Computed values

Q: What does ωB97X-D3(BJ) give for gaseous Hf(NHtBu)(OMe)3⁻ (doublet, anion of: (tert-butylamido)trimethoxohafnium) (remark: the ion is at best metastable)?
A: The stockholder (Hirshfeld) charge on Hf is 0.46 e, the q_Hirshfeld(NHC(CH3)3) is -0.33 e, the lowest Hirshfeld group charge among the methoxy ligands is -0.41 e, the max q_Hirshfeld(OMe ligand) is -0.34 e, the Hirshfeld atomic spin population of hafnium is 0.68 and the Hirshfeld spin population on the tert-butylamido ligand is 0.04.